Y2O2Te (P-3m1)
functional: r²SCAN
volume per atom: 19.0 Å3/atom

monoclinic Ge5TeSe4 (C2/m, No. 12)
functional: r²SCAN
volume per atom: 23.1 Å3/atom